the reaction chain-C6* → CCCCC* + C* on Si-terminated tetragonal MoSi2(112), chain-C6: a chain of bare carbon atoms | harmonic transition-state theory on optB88-vdW//rev-vdW-DF2 (remark: the same calculation in rev-vdW-DF2 missed its lab check on barriers; the surface itself rearranges; only an estimate, as no saddle converged) | log10(kf/s⁻¹) at 200 °C: -5.2 | log10(kf/s⁻¹) at 300 °C: -1.9 | log10(kf/s⁻¹) at 400 °C: 0.4 | lg(k_rev/s⁻¹) at 300 °C, site-normalised, unit coverages: 4.6
CH3NC(CH2)NCH3* dissociation to CH3NC(CH2)NCH2* + H* at the (10-11) surface of ruthenium | harmonic transition-state theory on RPBE//rev-vdW-DF2 | log10(kf/s⁻¹) at 200 °C: 6.5 | log10(kf/s⁻¹) at 300 °C: 7.6 | log10(kf/s⁻¹) at 400 °C: 8.4 | lg(k_rev/s⁻¹) at 300 °C, site-normalised, unit coverages: 5.6
CHCO* dissociation to CHC* + O* at the (321) surface of molybdenum | harmonic transition-state theory on rev-vdW-DF2 (remark: this method missed its lab check on barriers) | log10(kf/s⁻¹) at 200 °C: 9.7 | log10(kf/s⁻¹) at 300 °C: 10.3 | log10(kf/s⁻¹) at 400 °C: 10.8 | lg(k_rev/s⁻¹) at 300 °C, site-normalised, unit coverages: -4.5
the reaction RhO(hfac)* → Rh(hfac)* + O* on Rh(211), hfac: hexafluoroacetylacetonate | harmonic transition-state theory on r²SCAN+rVV10//rev-vdW-DF2 (remark: the same calculation in rev-vdW-DF2 missed its lab check on barriers; the barrier may be far too high, as the path may not begin at the reactant's lowest pose; no saddle was found on the path; the slab's lower magnetic state isn't used) | log10(kf/s⁻¹) at 200 °C: 5.6 | log10(kf/s⁻¹) at 300 °C: 7.1 | log10(kf/s⁻¹) at 400 °C: 8.2 | lg(k_rev/s⁻¹) at 300 °C, site-normalised, unit coverages: 7.7
WHO2Cl* + H* → WO2Cl* + H2* step on the (110) surface of W | harmonic transition-state theory on rev-vdW-DF2 (remark: this method missed its lab check on barriers; probably too high; only an estimate, as no saddle converged) | base-10 logarithm of the per-site forward rate constant in s⁻¹ at 200 °C and unit coverages: -2.5 | base-10 logarithm of the per-site forward rate constant in s⁻¹ at 300 °C and unit coverages: 0.7 | base-10 logarithm of the per-site forward rate constant in s⁻¹ at 400 °C and unit coverages: 3.0 | lg(k_rev/s⁻¹) at 300 °C, site-normalised, unit coverages: 4.6
dissociation of adsorbed SiH2OC(CH3)(CHC(CH3)(O)) into acac* and SiH2* on Ir(111), acac: acetylacetonate | harmonic transition-state theory on RPBE//rev-vdW-DF2 (remark: a pose with a barely broken bond is lower; only an estimate, as no saddle converged; further bonds break past the saddle) | log10(kf/s⁻¹) at 200 °C: 13.0 | log10(kf/s⁻¹) at 300 °C: 13.1 | log10(kf/s⁻¹) at 400 °C: 13.1
CHNH(ads) → HCN(ads) + H(ads) on C54-TiSi2(131) (Si/Ti termination, a < b < c) | harmonic transition-state theory on rev-vdW-DF2 (remark: this method missed its lab check on barriers) | log10(kf/s⁻¹) at 200 °C: 3.8 | log10(kf/s⁻¹) at 300 °C: 5.5 | log10(kf/s⁻¹) at 400 °C: 6.6
bond-breaking step that turns adsorbed SiFI3 into adsorbed SiFI2 plus iodine adatom on Co/Si-terminated CoSi(100) | harmonic transition-state theory on optB88-vdW//rev-vdW-DF2 (remark: the same calculation in rev-vdW-DF2 missed its lab check on barriers; the barrier may be too low, as DFT didn't follow the whole path) | log10(kf/s⁻¹) at 200 °C: 11.1 | log10(kf/s⁻¹) at 300 °C: 11.3 | log10(kf/s⁻¹) at 400 °C: 11.5 | lg(k_rev/s⁻¹) at 300 °C, site-normalised, unit coverages: 6.7 | log10 of the reaction probability per gas-surface collision at 300 °C: 0.0
reaction TiCpCl* → TiCl* + (Cp)* on Al-terminated Al3Ti(110) | harmonic transition-state theory on RPBE//rev-vdW-DF2 (remark: only an estimate, as no saddle converged) | log10(kf/s⁻¹) at 200 °C: -2.8 | log10(kf/s⁻¹) at 300 °C: 0.0 | log10(kf/s⁻¹) at 400 °C: 1.9 | lg(k_rev/s⁻¹) at 300 °C, site-normalised, unit coverages: 6.9
reaction CH2NC* → CH2* + CN* on Si-terminated MnP-type RhSi(011) (axes b < a < c) | harmonic transition-state theory on r²SCAN+rVV10//rev-vdW-DF2 (remark: the same calculation in rev-vdW-DF2 missed its lab check on barriers) | log10(kf/s⁻¹) at 200 °C: 1.0 | log10(kf/s⁻¹) at 300 °C: 3.3 | log10(kf/s⁻¹) at 400 °C: 5.0 | lg(k_rev/s⁻¹) at 300 °C, site-normalised, unit coverages: 2.1
formation of MoNI2* and I* from MoNI3* on the Mo/N-terminated β-Mo2N(001) slab | harmonic transition-state theory on RPBE//rev-vdW-DF2 (remark: the program warned about an electronic state) | log10(kf/s⁻¹) at 200 °C: 11.8 | log10(kf/s⁻¹) at 300 °C: 11.9 | log10(kf/s⁻¹) at 400 °C: 11.9 | lg(k_rev/s⁻¹) at 300 °C, site-normalised, unit coverages: 7.9
CHNCH* → HCN* + CH* on Al/Ir-terminated IrAl(110) | harmonic transition-state theory on optB88-vdW//rev-vdW-DF2 (remark: the same calculation in rev-vdW-DF2 missed its lab check on barriers) | log10(kf/s⁻¹) at 200 °C: -1.9 | log10(kf/s⁻¹) at 300 °C: 0.7 | log10(kf/s⁻¹) at 400 °C: 2.6 | lg(k_rev/s⁻¹) at 300 °C, site-normalised, unit coverages: 4.7
reaction Co(tmeda)* → Co* + tmeda* on Si-terminated CoSi2(111) precovered with 16.1 Si per nm², 1.12 nm² cell, tmeda: tetramethylethylenediamine | harmonic transition-state theory on r²SCAN+rVV10//rev-vdW-DF2 (remark: the same calculation in rev-vdW-DF2 missed its lab check on clean surfaces' barriers) | log10(kf/s⁻¹) at 200 °C: 0.9 | log10(kf/s⁻¹) at 300 °C: 3.4 | log10(kf/s⁻¹) at 400 °C: 5.1 | lg(k_rev/s⁻¹) at 300 °C, site-normalised, unit coverages: 9.0